DFT results

At the r²SCAN level, Ba₂Rh₂Sn₂N (C2/m, monoclinic) shows a number of electrons in occupied 5p states per Sn atom of 2.9, a centre of gravity of the occupied Sn 5p states with respect to the Fermi energy of -2.41 eV, a number of electrons in occupied 2p states per N atom of 4.1 and a centre of gravity of the occupied N 2p states with respect to the Fermi energy of -4.59 eV.